Crystal	Space group	System	Theory	Remark	Result
CaH2O2	-	neutral vacancy on the O sublattice (V_O) in a sheet, supercell size: 35 atoms	HSE06@PBE	doubtful	E_vac − E_CBM 1.21 eV
TaSbO5	Amm2	neutral O vacancy (next to 2 Sb), 28-atom cell	GGA-PBEsol	-	average outward breathing displacement of the defect's nearest neighbours 0.079 Å; maximum displacement of a host atom from its unrelaxed position 0.616 Å
Li2NbBiO6	R-3	(11-20) surface, 5.3 Å film	GGA-PBE	-	VBM depth below vacuum 6.74 eV
bcc Fe	Im-3m	(001) surface, 12.7 Å film	GGA-PBEsol	-	magnetization M 2.32 μB per atom
PbSnSe2Te	R3m, #160	atomically thin sheet, 1 monolayer	rVV10	-	enthalpy of formation -0.18 eV atom⁻¹
matlockite PbFCl	P4/nmm	(100) surface, 10.0 Å film	DFT-LDA	-	VBM depth below vacuum 6.50 eV
H-phase Ti2AlC	-	neutral vacancy on the C sublattice (V_C), supercell size: 32 atoms	GGA-PBE	-	average DOS within approximately ±0.4 eV of the Fermi level 0.506 states/eV per atom
InGa2AlP3As	Cm, #8	-	GGA-PBE	-	average distance between Ga and its 4 nearest neighbours 2.420 Å; average distance between In and its 4 nearest neighbours 2.559 Å
Al2NP	R3m, #160	neutral interstitial N (N_i), biaxially strained by -1.5% in the (0001) plane (ordered-cell indices), supercell of 28 atoms, chemical potentials of the pure elements	DFT-LDA	doubtful: it includes the strain energy of another functional's geometry	formation energy -0.72 eV
Li4Ag2PbBi	R3m, #160	-	PBE+D3(BJ)	-	average DOS within approximately ±0.2 eV of the Fermi level 0.198 states/eV per atom
In2PSb	P3m1, #156	neutral vacancy on the In sublattice (V_In) (next to 1 P and 3 Sb), supercell size: 36 atoms	GGA-PBEsol	-	average outward breathing displacement of the defect's nearest neighbours -0.517 Å; maximum displacement of a host atom from its unrelaxed position 0.599 Å
(110)-oriented CsCl-type cobalt monosilicide surface	Pm-3m, #221	7.8 Å thick film	DFT-LDA	-	magnetization M 0.00 μB per atom